Mg5S3SeTe (space group R3m)
functional: PET-OMat-S (machine-learned potential)
VRH shear modulus G: 17.31 GPa
Hill-averaged Young's modulus: 46.20 GPa
C11: 73.66 GPa
C12: 34.34 GPa
C13: 30.17 GPa
C33: 83.13 GPa

cubic VFe3N (space group No. 221)
functional: SevenNet-l3i5 (machine-learned potential)
VRH shear modulus G: 53.77 GPa
Hill-averaged Young's modulus: 144.2 GPa
C11: 223.6 GPa
C12: 115.2 GPa
C44: 53.46 GPa
Poisson's ratio (Hill): 0.341